DFT results

## Ru(0001) with a quarter monolayer of atomic oxygen adsorbed at hcp hollows in a (2×2) arrangement, Cl atom (bonded to Hf, and to Ru of the surface; one of 2 alike) of intact adsorbed HfCl4, at a coverage of 0.99/nm²
r2SCAN ΔSCF on r2SCAN+rVV10 geometries results
remark: not checked against measurements
core-level Cl 2p3/2 binding-energy shift (relative to Cl bonded to Hf in gaseous HfCl4, after adding the adsorbate-free surface's work function): -2.33 eV
initial-state part of the Cl 2p3/2 shift (relative to Cl bonded to Hf in gaseous HfCl4, after adding the adsorbate-free surface's work function): 0.19 eV
final-state (screening) part of the Cl 2p3/2 shift (relative to Cl bonded to Hf in gaseous HfCl4, after adding the adsorbate-free surface's work function): -2.52 eV

## bare (0001) β-Si₃N₄, Cl atom (bonded to Si) of intact adsorbed SiCl4, at a coverage of 0.67/nm²
r2SCAN ΔSCF on r2SCAN+rVV10 geometries results
remark: not checked against measurements; the surface is metastable, as it has a lower form; at best metastable, as a reacted form is lower; less sure, as electrons probably drifted into a level that the hole pulls down
core-level Cl 2p3/2 binding-energy shift (relative to Cl bonded to Si in gaseous SiCl4): -0.87 eV
final-state (screening) part of the Cl 2p3/2 shift (relative to Cl bonded to Si in gaseous SiCl4): -1.50 eV

## Si(110):H with a single H on every topmost Si atom, Cl atom (in Cl2HMoO2; bonded to Mo; one of 2 alike) of reacted MoO2Cl2 (turned into Cl2HMoO2 (with H from the slab, on Si)), at a coverage of 0.80/nm²
r2SCAN ΔSCF on r2SCAN+rVV10 geometries results
remark: not checked against measurements; other products may be lower; less sure, as electrons probably drifted into a level that the hole pulls down; a charge-transfer final state, so the main line may lie higher
core-level Cl 2p3/2 binding-energy shift (relative to Cl bonded to Mo in gaseous MoO2Cl2): -3.33 eV
final-state (screening) part of the Cl 2p3/2 shift (relative to Cl bonded to Mo in gaseous MoO2Cl2): -2.08 eV

## Mo(110) (clean surface), Cl atom (bonded to Al, and to Mo of the surface) of intact adsorbed AlMe2Cl, at a coverage of 0.89/nm²
RPBE ΔSCF on r2SCAN+rVV10 geometries results
remark: not checked against measurements; at best metastable, as a reacted form is lower
core-level Cl 2p3/2 binding-energy shift (relative to Cl bonded to Al in gaseous AlMe2Cl, after adding the adsorbate-free surface's work function): -1.82 eV

## α-cristobalite SiO₂(101) slab with single (Q3) silanols at a coverage of 4.9 nm⁻², Cl atom (in Cl2H3HfN2; bonded to Hf; one of 2 alike) of the adsorbed product of the step O-HfCl3* + N2H4 → O-HfCl2(NHNH2)* + HCl (earlier: HfCl4 binds at O-H and loses Cl as HCl), at a coverage of 0.61/nm²
HSE06 ΔSCF on r2SCAN+rVV10 geometries results
remark: not checked against measurements; the product may have lower forms
core-level Cl 2p3/2 binding-energy shift (relative to Cl bonded to Hf in gaseous HfCl4): -1.65 eV

## C-type (bixbyite) In₂O₃(111) without adsorbates, Cl atom (in Cl3Hf; bonded to Hf; Cl-Hf 2.32 Å) of the adsorbed product of the step HfCl4 → HfCl3* + Cl*, at a coverage of 0.56/nm²
PBEsol ΔSCF on r2SCAN+rVV10 geometries results
remark: not checked against measurements; the product may have lower forms
core-level Cl 2p3/2 binding-energy shift (relative to Cl bonded to Hf in gaseous HfCl4): -2.41 eV

## bare amorphous InGaZnO4, Cl atom (bonded to B) of intact adsorbed BCl3, coverage 0.86 per nm²
r2SCAN ΔSCF on r2SCAN+rVV10 geometries results
remark: not checked against measurements; one small patch, and a learned potential made the glass; partly dissociated, with a bond stretched by over 18%; at best metastable, as a reacted form is lower
core-level Cl 2p3/2 binding-energy shift (relative to Cl bonded to B in gaseous BCl3): -1.62 eV
initial-state part of the Cl 2p3/2 shift (relative to Cl bonded to B in gaseous BCl3): -0.54 eV
final-state (screening) part of the Cl 2p3/2 shift (relative to Cl bonded to B in gaseous BCl3): -1.08 eV

## AlN(0001) with 75% NH₂ and 25% NH₃ on the top-layer Al sites, Cl atom (in Cl3Si; bonded to Si; one of 3 alike) of reacted SiCl4 (split into Cl3H2NSi (with NH2 from the slab, with no bond to the surface) and Cl (on Al)), at a coverage of 1.00/nm²
HSE06 ΔSCF on r2SCAN+rVV10 geometries results
remark: not checked against measurements; the slab has an unscreened polarization field; other products may be lower
core-level Cl 2p3/2 binding-energy shift (relative to Cl bonded to Si in gaseous SiCl4): -1.98 eV

## hydroxylated α-Al2O3(0001), with 15.3 bridging OH per nm², Cl atom (in Cl3Hf; bonded to Hf; accepting an H bond from O; Cl-Hf 2.44 Å) of the adsorbed product of the step O-H* + HfCl4 → O-HfCl3* + HCl, coverage 0.73 per nm²
r2SCAN ΔSCF on r2SCAN+rVV10 geometries results
remark: not checked against measurements; the product may have lower forms
core-level Cl 2p3/2 binding-energy shift (relative to Cl bonded to Hf in gaseous HfCl4): -3.68 eV
initial-state part of the Cl 2p3/2 shift (relative to Cl bonded to Hf in gaseous HfCl4): -2.82 eV
final-state (screening) part of the Cl 2p3/2 shift (relative to Cl bonded to Hf in gaseous HfCl4): -0.86 eV

## clean RuAl(110), Cl atom (bonded to Ru of the surface) of intact adsorbed SOCl2, at a coverage of 1.00/nm²
r2SCAN ΔSCF on r2SCAN+rVV10 geometries results
remark: not checked against measurements; partly dissociated, with a bond stretched by over 18%; at best metastable, as a reacted form is lower
core-level Cl 2p3/2 binding-energy shift (relative to Cl bonded to S in gaseous SOCl2, after adding the adsorbate-free surface's work function): -3.91 eV
initial-state part of the Cl 2p3/2 shift (relative to Cl bonded to S in gaseous SOCl2, after adding the adsorbate-free surface's work function): -0.92 eV
final-state (screening) part of the Cl 2p3/2 shift (relative to Cl bonded to S in gaseous SOCl2, after adding the adsorbate-free surface's work function): -2.99 eV

## H/Si₀.₅Ge₀.₅(100)-(2×1) with two H per dimer, one on each atom, Cl atom (bonded to Al; one of 3 alike) of intact adsorbed AlCl3, at a coverage of 0.82/nm²
HSE06 ΔSCF on r2SCAN+rVV10 geometries results
remark: not checked against measurements; one random arrangement of the alloy
core-level Cl 2p3/2 binding-energy shift (relative to Cl bonded to Al in gaseous AlCl3): -2.62 eV

## Cu(111) (clean surface), Cl atom (in Al2Cl5; bonded to 2 Al) of reacted Al2Cl6 (split into Al2Cl5 (on Cu) and Cl (on Cu)), at a coverage of 1.14/nm²
r2SCAN ΔSCF on r2SCAN+rVV10 geometries results
remark: not checked against measurements; other products may be lower
core-level Cl 2p3/2 binding-energy shift (relative to Cl bonded to 2 Al in gaseous Al2Cl6, after adding the adsorbate-free surface's work function): -2.89 eV
initial-state part of the Cl 2p3/2 shift (relative to Cl bonded to 2 Al in gaseous Al2Cl6, after adding the adsorbate-free surface's work function): -0.79 eV
final-state (screening) part of the Cl 2p3/2 shift (relative to Cl bonded to 2 Al in gaseous Al2Cl6, after adding the adsorbate-free surface's work function): -2.10 eV

## clean TiN(100), Cl atom (bonded to Ti of the surface; one of 2 alike) of the adsorbed product of the step HfCl3* → HfCl2* + Cl* (earlier: HfCl4 dissociates at its bond to Cl), at a coverage of 0.86/nm²
r2SCAN ΔSCF on r2SCAN+rVV10 geometries results
remark: not checked against measurements; the product may have lower forms
core-level Cl 2p3/2 binding-energy shift (relative to Cl bonded to Hf in gaseous HfCl4, after adding the adsorbate-free surface's work function): -5.48 eV
initial-state part of the Cl 2p3/2 shift (relative to Cl bonded to Hf in gaseous HfCl4, after adding the adsorbate-free surface's work function): -3.17 eV
final-state (screening) part of the Cl 2p3/2 shift (relative to Cl bonded to Hf in gaseous HfCl4, after adding the adsorbate-free surface's work function): -2.31 eV

## hydroxylated monoclinic HfO2(-111), with 2.3 terminal OH and 2.3 bridging OH per nm², Cl atom (in Cl3Hf; bonded to Hf) of reacted HfCl4 (split into Cl3Hf (on Hf and O) and Cl (on Hf)), coverage 0.76 per nm²
HSE06 ΔSCF on r2SCAN+rVV10 geometries results
remark: not checked against measurements; other products may be lower
core-level Cl 2p3/2 binding-energy shift (relative to Cl bonded to Hf in gaseous HfCl4): -2.77 eV

## bare Rh(111), Cl atom (bonded to Al, and to Rh of the surface; one of 2 alike) of intact adsorbed AlCl3, coverage 1.01 per nm²
r2SCAN ΔSCF on r2SCAN+rVV10 geometries results
remark: not checked against measurements; at best metastable, as a reacted form is lower
core-level Cl 2p3/2 binding-energy shift (relative to Cl bonded to Al in gaseous AlCl3, after adding the adsorbate-free surface's work function): -2.77 eV
initial-state part of the Cl 2p3/2 shift (relative to Cl bonded to Al in gaseous AlCl3, after adding the adsorbate-free surface's work function): 0.30 eV
final-state (screening) part of the Cl 2p3/2 shift (relative to Cl bonded to Al in gaseous AlCl3, after adding the adsorbate-free surface's work function): -3.07 eV

## Ir(111) (clean surface), Cl atom (in ClSi; bonded to Si) of reacted SiH3Cl (split into ClSi (on Ir) and 3 × H (on Ir)), at a coverage of 0.98/nm²
RPBE ΔSCF on r2SCAN+rVV10 geometries results
remark: not checked against measurements; other products may be lower
core-level Cl 2p3/2 binding-energy shift (relative to Cl bonded to Si in gaseous SiH3Cl, after adding the adsorbate-free surface's work function): -1.26 eV